formula; system; method; remark; result
Si(100)-(2×1), with one H on each dimer atom; "Cu atom (in C5H12CuNO; bonded to O and N, and to 2 Si of the surface) of the adsorbed product of the step Si-H* + Cu(dmap)2 → Si-Cu(dmap)* + Hdmap (dmap = 1-dimethylamino-2-propoxo), coverage 0.85 per nm²"; r2SCAN+rVV10; the product may have lower forms; "length of the Cu–O bond 1.87 Å; length of the Cu–N bond 2.06 Å; shortest adsorbate–surface Cu–Si distance 2.20 Å; d_max(Cu–Si) to the surface 2.41 Å; height relative to the topmost heavy atom of the surface before adsorption 1.1 Å"
bare Cu₂O (111) substrate; "surface Cu atom (bonded to O, and to Cl of the adsorbate; 0.6 Å below the adsorbate-free surface's top heavy atom) beside reacted SiHCl3 (split into Cl2HSi (on Cu and O) and Cl (on Cu)), θ = 0.81 nm⁻²"; r2SCAN+rVV10; "another termination may be more stable; the surface is metastable, as it has a lower form; includes a rearrangement of the slab; other products may be lower"; "length of the Cu–O bond 1.89 Å; Cu–Cl bond length to the adsorbate 2.24 Å"